Formula  Case  Functional  Largest angle subtended at Hf by two O atoms [°]
gaseous Hf(OMe)4(py)⁺  doublet, cation of: tetramethoxo(pyridine)hafnium  ωB97X-D3(BJ)  125